DFT results

crystal  symmetry  functional  εs
ThSm2S5  No. 62  DFT-r2SCAN  20.3
AgYSe2  No. 19  DFT-r2SCAN  16.2
CuBiO2  No. 12  DFT-r2SCAN  26.7
VAlAsO6  No. 102  r²SCAN+U and HSE06  20.8
LaCaON  No. 123  DFT-r2SCAN  191.0
Mo4ErNa5O16  No. 88  DFT-r2SCAN  7.7
BiSrO2Br  No. 63  DFT-r2SCAN  12.9
Mg3MnTe4  Pmn21  r²SCAN+rVV10 and HSE06  7.4
defect chalcopyrite zinc thiogallate  -  DFT-r2SCAN  8.6
TmAgTe2  P-421m  r²SCAN and r²SCAN+rVV10  17.5
MnSe3O9  No. 9  r²SCAN+U and HSE06  7.7
In2MgCu2S5  No. 8  DFT-r2SCAN  10.2
MnH2C6O4S  C2/c  r²SCAN+rVV10 and HSE06  4.6
Sc4Au3LaO12  No. 204  DFT-r2SCAN  18.7
Y2AgF7  R-3m  DFT-r2SCAN  9.4
copper(II) fluorosulfate (CuS2O6F2)  No. 2  r²SCAN+rVV10 and HSE06  4.2